Formula	Space group	Functional	Remark	Result
LiCrHfSe$_4$	P2/m	r²SCAN	-	electron mass (along b) 0.22 m_e; electron mass (at 2° from [101]) 1.9 m_e; electron mass (at 2° from [10−1]) 13 m_e
YSc$_2$Al	P4/mmm	r²SCAN	-	site moments (Y) 0.23 μB; site moments (Sc) 0.43 μB; site moments (Al) -0.06 μB
La$_4$CoBi	C2/c	r²SCAN	-	wavelength (dip in reflectance) 460 nm; reflectance (dip in reflectance) 49 %
Y$_2$RhIr	P4/mmm	r²SCAN	-	wavelength (dip in reflectance) 480 nm; reflectance (dip in reflectance) 31 %
TaCo3	R-3m	r²SCAN	-	states at the Fermi level 0.75 per eV per atom
CaTaIr2Al	I-4m2	r²SCAN	-	wavelength (dip in reflectance) 500 nm; reflectance (dip in reflectance) 43 %
YSc2Te	Cmcm	r²SCAN+rVV10	-	log moment slope with log volume -0.69; hydrostatic bulk modulus 67.8 GPa
BiCuP2Se6	R-3	r²SCAN+rVV10	-	gap slope with pressure -9.9 meV/GPa; calculated gap slope with log volume 0.23 eV; calculated least direct gap slope with log volume 0.02 eV; hydrostatic bulk modulus 22.9 GPa
C$_8$H$_{12}$FeK$_2$N$_{12}$	R$\bar{3}$	r²SCAN+rVV10	-	volume 11.8 Å³ per atom
Sr$_2$La$_2$CoFeO$_8$	Pm	r²SCAN+U	-	electron mass (along b) 1.8 m_e; electron mass (along a) 2.3 m_e
YRhSn	P$\bar{6}$2m	r²SCAN	-	mean Bader basin volume (Y) 15.2 Å³; mean Bader basin volume (Rh) 24.0 Å³; mean Bader basin volume (Sn) 23.6 Å³
ScRu$_2$Ga	P4/mmm	r²SCAN	-	electrons per atom (filled shells, Ga 4p) 2.1; band centre from the Fermi level (filled shells, Ga 4p) -3.31 eV
Ta5W3	P4/mmm	r²SCAN	metallic, and in good metals electrons carry most of the heat	electronic thermal conductivity by Wiedemann Franz at 300 K 67 W/(m K); bulk over shear modulus 3.67; longitudinal sound speed 4.29 km/s; transverse sound speed 1.92 km/s; mean sound speed 2.17 km/s; Debye temperature 250 K; minimum lattice thermal conductivity 0.68 W/(m K)
Ba2IrPtAl4	Amm2	r²SCAN	metallic, and in good metals electrons carry most of the heat	bulk over shear modulus 2.04; longitudinal sound speed 3.98 km/s; transverse sound speed 2.17 km/s; mean sound speed 2.42 km/s; Debye temperature 249 K; minimum lattice thermal conductivity 0.55 W/(m K)
Ag$_2$GaBSe$_4$	I$\bar{4}$	r²SCAN	-	electron mass (in the ab plane) 0.14 m_e; electron mass (along c) 0.13 m_e
Rb$_3$AlS$_3$	C2/m	r²SCAN+rVV10	-	mean Bader basin volume (Rb) 29.3 Å³; mean Bader basin volume (Al) 5.3 Å³; mean Bader basin volume (S) 39.9 Å³